We ran r2SCAN+rVV10 on BaTh₂P₃ (space group P3̄m1) and found that its minimum plasma energy over polarizations is 2.02 eV, its solar absorptivity of a planar surface is 66 %, its quasi-static Q_LSPR (−ε1/ε2) at 633 nm is 0.00, its optical reflectivity at a wavelength of 633 nm is 31 %, its light transmittance τv of a layer of thickness 10 nm under daylight illumination is 49 % and its variation of reflectance R with polarisation at 633 nm is 4 points.

When KBa₃Ge₄ (space group Pmm2) is calculated with phonons alone in r2SCAN, at 300 K, the mean free path of conduction electrons at 300 K with the r2SCAN meta-GGA is 5.7 nm.